Calculated properties

[r²SCAN+rVV10//rev-vdW-DF2] RuO3* dissociation to RuO2* + O* on O/Ru(0001) with an initial coverage of 9.8 O atoms/nm², cell cross-section 1.02 nm^2 (remark: this method puts whole depositions too far uphill): reaction energy relative to isolated adsorbed species, without coadsorbate interactions = -0.20 eV
[rev-vdW-DF2] CCO(a) → CO(a) + C(a) on the rhodium (111) surface (remark: not checked against measurements): reaction energy relative to isolated adsorbed species, without coadsorbate interactions = -0.75 eV
[r²SCAN+rVV10//rev-vdW-DF2] surface reaction CH2C(C)CH2(a) → CH2CCH2(a) + C(a) over Al-terminated CuAl2(001) (θ phase) (remark: not checked against measurements; the surface itself rearranges): reaction energy relative to isolated adsorbed species, without coadsorbate interactions = 0.55 eV
[ωB97M-V//r²SCAN+rVV10] SiOCH model surface of methylated a-SiO2 (2.8 Si-CH3/nm², 1.4 OH/nm²), reaction [C2H3O2]* + Ru(EtCp)(NC4H4) → EtCp* + [C2H3O2]Ru(NC4H4) (Ru(EtCp)(NC4H4) = (ethylcyclopentadienyl)(pyrrolyl)ruthenium) at a full inhibitor layer of acetic acid (bound by AcOH + OH* → C2H3O2* + H2O; 0.7 per nm²), simulation cell cross-section 1.45 nm² (remark: not checked against measurements; one patch of a glass that a learned potential made; the slab may have a lower form): overall energy change of reaction from isolated reactants to isolated products = 2.91 eV
[RPBE//rev-vdW-DF2] SiH2(ads) → SiH(ads) + H(ads) on Ni-terminated δ-Ni2Si(100) (axes b < a < c) (remark: not checked against measurements): reaction energy relative to isolated adsorbed species, without coadsorbate interactions = -0.06 eV
[RPBE//rev-vdW-DF2] reaction Mo(Cp)* + O* → Mo* + cyclo[CH(O)CHCHCHCH]* on Mo(111) (remark: this method puts whole depositions too far uphill): reaction energy relative to isolated adsorbed species, without coadsorbate interactions = 2.09 eV
[r²SCAN+rVV10//rev-vdW-DF2] SiClF3* dissociation to SiClF2* and F* on NiSi(010) with mixed Ni/Si termination (indexed with b < a < c) (remark: not checked against measurements): reaction energy relative to isolated adsorbed species, without coadsorbate interactions = -1.04 eV
[optB88-vdW//r²SCAN+rVV10] amorphous Si3N4 with 4.3 NH2 and 4.3 NH per nm², reaction [C2H3O2]* + Mo(NtBu)2(NMe2)2 → NMe2* + [C2H3O2]Mo(NtBu)2(NMe2) (Mo(NtBu)2(NMe2)2 = bis(tert-butylimido)bis(dimethylamido)molybdenum) at a full inhibitor layer of acetic acid (bound by AcOH + NH2* → C2H3O2* + NH3; 4.3 per nm²), 1.16 nm² cell (remark: not checked against measurements; its edge-sharing tetrahedra may be unusually reactive; one patch of a glass that a learned potential made; other bonds change too; the slab has a lower form): ΔE, separated reactants → adsorbed products = 0.12 eV, overall energy change of reaction from isolated reactants to isolated products = 1.25 eV